[r2SCAN] non-crystalline In–Ga–Zn oxide with [In]:[Ga]:[Zn] = 1:3:6, 84 O atoms, quenched, defect-free, sample ID 5 (remark: such values missed their lab check; a learned potential made the glass): ¹⁷O C_Q magnitude averaged over all sites = 3.36 MHz, mean abs(C_Q) of ¹⁷O (32 sites, O–metal CN = 3) = 4.60 MHz, mean abs(C_Q) of ¹⁷O (51 sites, O–metal CN = 4) = 2.63 MHz
[LAK on r²SCAN geometries] non-crystalline In–Ga–Zn oxide with [In]:[Ga]:[Zn] = 2:1:3, pristine (remark: such values missed their lab check; a learned potential made the glass): ¹⁷O ⟨abs(C_Q)⟩ (mean over 7 quenched cells) = 2.93 MHz, mean absolute ¹⁷O quadrupolar coupling constant C_Q (minimum of 7 quenched samples) = 2.76 MHz, ¹⁷O ⟨abs(C_Q)⟩ (max over 7 quenched cells) = 3.01 MHz, 1σ inter-sample scatter of the mean ¹⁷O NQCC magnitude, C_Q, over 7 quenched models = 0.09 MHz, average absolute ⁶⁷Zn quadrupole coupling constant C_Q over 7 quenched models = 21.6 MHz, lowest average absolute ⁶⁷Zn quadrupole coupling constant C_Q of 7 quenched models = 19.2 MHz